Calculated properties

PBE0@PBE predicts that CsRbBa2Cl6 [P4/mmm] has a computed min. direct gap of 6.626 eV.

WC gives Ga3AlP4 [P3m1, #156] (+2% uniaxial strain parallel to [0001]) a hole effective mass (harmonic mean over directions) of 0.273 m0.

r2SCAN meta-GGA gives In3GaSb2As2 [P-4m2, #115] a volume of 30.3 Å^3/atom.

MACE-MPA-0 (machine-learned potential) gives NdCoAuSi3 [P-6m2, #187] (remark: not the ground state) an elastic stiffness coefficient c11 of 78.77 GPa, an elastic stiffness coefficient c12 of 155.3 GPa, an elastic stiffness coefficient c13 of 83.65 GPa, an elastic stiffness coefficient c33 of 241.8 GPa and an elastic stiffness coefficient c44 of 12.97 GPa.